hydroxylated bixbyite In2O3(111) surface with 3.4 bridging OH/nm², band of the bend of OH bonded to two In (3 modes per cell), 1.8 nm² cell by r2SCAN+rVV10 (remark: such values missed their lab check in r2SCAN+rVV10) => harmonic vibrational frequency of the band's lowest mode 752 cm-1, harmonic wavenumber of the highest mode in the band 760 cm-1
bare a-InGaZnO4, surface Ga atom (bonded to H and 3 O; 1.9 Å below the adsorbate-free surface's top heavy atom) beside reacted SiH3(NMe2) (split into C2H8NSi (on O and Zn) and H (on Ga)), coverage 0.86 per nm² by r2SCAN ΔSCF on r2SCAN+rVV10 geometries (remark: its lab check passed, but had no case like this; one small patch, and a learned potential made the glass; its calibration, in a metal, may not carry over; other products may be lower) => Ga 2p3/2 XPS binding energy referred to the vacuum level of the surface before adsorption and calibrated to a single measured peak 1122.96 eV
bare Ru(0001), ordered monolayer of the carboxylic acid C7H6O2 (R-COOH → RCOO* + ½ H2, R = phenyl), 3.97 molecules per nm², 2 per cell by rev-vdW-DF2 (remark: this kind of calculation missed its lab check; such tilts were far too large) => mean tilt angle θ of the tails relative to the surface normal 18.5 degrees
gaseous [Ag(OH)]2 by PBE0-D3(BJ) => molecular dipole moment 0.00 D, HOMO level -6.38 eV, computed HOMO/LUMO gap, ΔE_H-L 4.17 eV, vibrational zero-point energy 68.4 kJ/mol, standard molar entropy S°_m(298 K) 351 J/(mol K), harmonic frequency of the strongest IR band 352 cm-1
H-covered Si(001)-2×1, reaction GeH2(g) + H* → GeH3* (insertion in a surface bond) at a surface Ge atom next to Ge, 2.36 nm² cell by r2SCAN+rVV10 (remark: not checked against measurements) => activation energy with respect to the adsorbed reactant 0.11 eV, TS energy vs. separated reactants -0.97 eV, barrier for the back reaction out of an intermediate 1.43 eV, effective energy barrier (largest climb from any state to any later state on the path) 0.11 eV
*AlH2F → *AlHF + *H on Al3Ta(110) (Al-terminated) by rev-vdW-DF2 (remark: this method missed its lab check; the top lies below the separated reactants or products) => intrinsic activation energy of the surface step, from the adsorbed reactant 0.48 eV, E_TS relative to the gas-phase reactant -1.55 eV
amorphous In-Ga-Zn-O (In:Ga:Zn = 10:1:1), In atom (neighbours O at 2.10, 2.10, 2.10 and 2.10 Å; nearest metal Ga at 3.26 Å; 3.96 Å from the defect) at an O vacancy holding one H (charge 0; as H on metal; the missing O was bonded to 3 In; nearest metals In at 2.1 Å, In at 2.1 Å, In at 3.1 Å, In at 3.7 Å and Ga at 3.7 Å) by r2SCAN (remark: not checked against measurements; a learned potential made the glass; it may ionize in a larger cell; this method's Ga and In couplings were 30 to 70% too small in two measured radicals; the isotropic part lacks core polarization; this form is never the stable one in HSE06) => Fermi contact term for ¹¹⁵In 191 MHz, ¹¹⁵In hyperfine interaction along the principal axis of weakest coupling 189 MHz, principal value of A(¹¹⁵In) with the second-largest magnitude 190 MHz, ¹¹⁵In hyperfine interaction along the principal axis of strongest coupling 193 MHz
cyclic CH2CH2CHCHCH adsorbed on Al-terminated RuAl(100) by rev-vdW-DF2 (remark: this method missed its lab check) => E_form using CH4 gas and H2 gas as references 4.19 eV
pair of neutral Tc and Tl atoms in vacuum, lowest electronic state found, the interaction energy over the bare nuclei's repulsion by scalar-relativistic r2SCAN (remark: not checked against measurements; r2SCAN's free Tc atom has a configuration that isn't the lowest in CCSD(T); lacks spin-orbit coupling, which matters here) => ratio of the interatomic potential to the unscreened nuclear Coulomb repulsion at 1.1 Å 0.00403, ratio of the interatomic potential to the unscreened nuclear Coulomb repulsion at 1.2 Å 0.00290, ratio of the interatomic potential to the unscreened nuclear Coulomb repulsion at 1.3 Å 0.00209, ratio of the interatomic potential to the unscreened nuclear Coulomb repulsion at 1.4 Å 0.00151, ratio of the interatomic potential to the unscreened nuclear Coulomb repulsion at 1.5 Å 0.00108, ratio of the interatomic potential to the unscreened nuclear Coulomb repulsion at 1.6 Å 0.000756
gas-phase electron-impact dissociative ionization MnCl(CO)5 + e⁻ → CO⁺ + MnCl(CO)4 + 2e⁻ by PBE0-D3(BJ)//ωB97X-D3(BJ) (remark: not checked against measurements) => thermodynamic threshold (T = 0 K) 15.18 eV
Ir(CH2CHCH2)2(CH2CHCH)(a) → Ir(CH2CHCH2)2(a) + CH2CHCH(a) on the iridium (111) surface by rev-vdW-DF2 (remark: this method puts whole depositions too far uphill) => reaction energy for separately adsorbed reactants and products -0.50 eV
pair of neutral Rb and Mo atoms in vacuum, lowest electronic state found, relative to the separate atoms by scalar-relativistic Hartree-Fock (remark: not checked against measurements) => interaction energy at a separation of 2.4 Å 2.355 eV, interaction energy at a separation of 2.6 Å 1.471 eV, interaction energy at a separation of 2.8 Å 0.909 eV, interaction energy at a separation of 3 Å 0.541 eV